| crystal | symmetry | theory | V/N [Å³ per atom] |
|---|---|---|---|
| CaSnSe2 | P4/mmm, no. 123 | PET-OMAD-S (machine-learned potential) | 26 |